Q: What does r2SCAN with a full core hole give for an O atom (neighbours Ga at 1.82 Å (which has 4 O), In at 2.10 Å (5 O), In at 2.13 Å (6 O)) in InGaZnO4 (amorphous, low density, 4.75 g/cm³) (quenched sample no. 2, free of defects, convolved with a 1 eV broadening function, energies calibrated on the observed peak of ZnO) (remark: not checked against measurements; a learned potential made the glass)?
A: The peak cross-section of the O K-edge absorption (1st of 3 peaks) is 0.86 Mb, the peak cross-section of the O K-edge absorption (2nd of 3 peaks) is 0.89 Mb and the peak cross-section of the O K-edge absorption (3rd of 3 peaks) is 0.38 Mb.